formula  system  functional  remark  energy penalty for interstitial occupancy by B relative to its most stable state there [eV]
B diffusion along the coincidence-site-lattice interface between Rh(111) and Ti(0001)  16:13 interface supercell, azimuthal rotation 13.9°, misfit strain of 1.6% and 1.6% taken up by Ti  DFT (r2SCAN)  this method missed its lab check; an idealized interface  0.00